Calculated properties

Within r2SCAN on r2SCAN+rVV10 geometries, a free-standing wurtzite (P6_3mc) ZnO(10-10) slab with 6 cation layers (2×1 cell, bare, doped with 1 Ca for Zn per 34 Å² cell, dopants in the second cation layer) (remark: not checked against measurements) is found to have a solution energy (taking up rock-salt CaO and giving off wurtzite ZnO) of 0.556 eV per Ca and a change on doping in the vacuum-level step (face near the dopants minus far face) of 0.22 eV.